First-principles data

With r2SCAN with HSE06 band edges, we obtain for interstitial Sn in YSnF7 (P21/c) (remark: further charges may be stable) an E(2+/4+) - E_VBM of 1.73 eV, an E_CBM - E(2+/4+) of 5.94 eV, an E(0/2+) - E_VBM of 4.96 eV and an E_CBM - E(0/2+) of 2.71 eV.
Calculations on the V_Bi defect in rhombohedral BiScO3 (R3c, #161) (in the growth environment that most promotes this defect) with r2SCAN with HSE06 band edges yield an E_form at the VBM (q = +1) of 4.06 eV and an E_form at the VBM (q = -3) of 7.01 eV.
With r²SCAN, we obtain for a (221) slab of orthorhombic Cr2IrB2 (Pnnm, #58) (Cr2B2-terminated, with Ir beneath) a magnetization integrated within the sphere around each topmost Cr atom of 2.81 μB.
With HSE06, we obtain for the Cl_Te–As_Te center in cubic CdTe a binding energy for E_F at midgap (positive if bound) of 0.38 eV, a binding energy for E_F at the CBM (positive if bound) of 0.38 eV and a binding energy for neutral defects (positive if bound) of 1.74 eV.
With HSE06, we obtain for the V_Cd defect in tetragonal CdZnS2 (P-4m2, #115) (remark: further charges may be stable) an E(0/2+) - E_VBM of 0.69 eV, an E_CBM - E(0/2+) of 1.85 eV, an E(2-/0) - E_VBM of 1.08 eV and an E_CBM - E(2-/0) of 1.46 eV.
With HSE06, we obtain for the F_i–F_i center in alpha-CaF2 a binding energy for E_F at midgap (positive if bound) of -0.21 eV, a binding energy for E_F at the CBM (positive if bound) of -0.21 eV and a binding energy for neutral defects (positive if bound) of 0.15 eV.
With r2SCAN with HSE06 band edges, we obtain for the N_i defect in rhombohedral Sc2(CN2)3 (R-3c, #167) an E(1-/1+) - E_VBM of 2.50 eV, an E_CBM - E(1-/1+) of 2.17 eV, an E(3-/1-) - E_VBM of 3.09 eV and an E_CBM - E(3-/1-) of 1.58 eV.
With r2SCAN+rVV10, we obtain for a (011) slab of orthorhombic Ba3SnO (Imma, #74) (terminated by a half layer of O, with Ba beneath) a direction-averaged surface stress (tensile positive) of 0.0 N/m.
Calculations on Al on Ga's site in GaAlP2 (R3m) (in the growth that favours it most) with r2SCAN with HSE06 band edges yield a defect formation energy with E_F halfway between the VBM and CBM of 0.00 eV.
Calculations on the V_Ga–Be_Ga center in hexagonal GaN with HSE06 (remark: Be_Ga–v_Ga(+2) can rearrange into a lower defect; the host may rearrange around Be_Ga–v_Ga(+2); Be_Ga–v_Ga can rearrange into a lower defect) yield a binding energy for E_F at the VBM (positive if bound) of 1.36 eV.
With HSE06, we obtain for a (10-10) slab of rhombohedral NiSc7Br12 (R-3, #148) (Br-terminated, with Br, Br, Sc, Br, Sc, Br, ScBr and NiSc beneath, from the bulk band edges) a valence band maximum below the vacuum level of 4.30 eV.
Calculations on a (111) slab of antiperovskite Ce3AlC (terminated by a half layer of C, with Ce3Al beneath) with r²SCAN yield a workfunction of 3.24 eV.